DFT results

Within HSE06+D3(BJ), SnTiHf2S4Se4 (C2/m) (remark: doubtful: the cell and its end members may not have kept one structure) is found to have an enthalpy of mixing ΔH_mix from the P-3m1 end members HfTiS2Se2 and HfSnS2Se2 of 25.37 meV/atom.